crystal, system, theory, remark, "energy of adsorption, negative when adsorption is favorable [eV]"
trifluoroacetylacetone (enol) adsorbed on α-cristobalite SiO2(101) with 4.9 single silanols per nm², "coverage 0.61 per nm², intact", rev-vdW-DF2//r2SCAN+rVV10, the same calculation in r2SCAN+rVV10 missed its lab check, -0.81